* Nb3SBr7 (space group P3m1): r2SCAN+rVV10 crystallographic density Dx 5.22 g/cc, energy above the convex hull of competing phases -52 meV atom⁻¹, E_coh 4.27 eV/atom
* BeScSiO4(OH) (space group P21/c): r2SCAN+rVV10 crystallographic density Dx 3.10 g/cc, energy above the convex hull of competing phases 17 meV atom⁻¹, E_coh 6.25 eV/atom
* CrSiB (space group Cmcm), NM calculation: r²SCAN crystallographic density Dx 5.36 g/cc, E_coh 4.97 eV/atom, density of states at the Fermi level 0.38 per eV per atom
* Ti3NbAl2 (space group P-3m1): r²SCAN crystallographic density Dx 4.85 g/cc, E_coh 4.97 eV/atom, density of states at the Fermi level 0.96 per eV per atom